Simulation summary

We ran TASK on N on O's site near the interface of amorphous Al2O3 on β-Ga2O3(-201) (3.3 Å into the β-Ga2O3 from interface 1) (remark: one site in one model; a metastable level in HSE06; an unsure charge correction; the same calculation in HSE06 missed its lab check) and found that its defect transition energy (+4/+3) measured upward from the top of the β-Ga2O3 valence band is 0.24 eV. When an O monovacancy close to the am-SiO2/beta-Ga2O3(010) heterointerface (4.3 Å deep in the a-SiO2 layer measured from interface 1, bonded to 2 Si) is calculated with r²SCAN (remark: one site in one model; a nearby site is lower; a lower state of another sort isn't counted; not converged with the cell's size; the same calculation in HSE06 missed its lab check), the defect transition energy (+2/0) measured upward from the top of the β-Ga2O3 valence band is 1.39 eV.